Simulation summary

Li1 Pt3 Sb4 Sr2 (space group P-4m2) / PET-OMat-S (machine-learned potential) / lowest ω_opt(Γ) (< 0 if imaginary) 20.77 cm⁻¹
CS2 (space group P42/mnm) / r²SCAN+D3(BJ) / lowest ω_opt(Γ) (< 0 if imaginary) 53.86 cm⁻¹
Ag1 Te2 Y1 (space group I-42d) / PET-OMat-S (machine-learned potential) / lowest ω_opt(Γ) (< 0 if imaginary) 21.71 cm⁻¹
Al1 B2 N1 Sb2 (space group P3m1) / HSE06 / lowest ω_opt(Γ) (< 0 if imaginary) 66.56 cm⁻¹
Al2 N3 O1 Ta1 (space group Immm) / PBEsol / lowest ω_opt(Γ) (< 0 if imaginary) -481.7 cm⁻¹
V5MoRu4 (space group P4/mmm) / PBEsol / lowest ω_opt(Γ) (< 0 if imaginary) 70.86 cm⁻¹
Al7 P1 Sb6 (space group I-4m2) / PET-MAD-S 1.6+D3(BJ) (machine-learned potential) / lowest ω_opt(Γ) (< 0 if imaginary) 43.07 cm⁻¹
Co4 Ni3 Pt1 (space group P2/m) / EAM (force field) / lowest ω_opt(Γ) (< 0 if imaginary) 69.96 cm⁻¹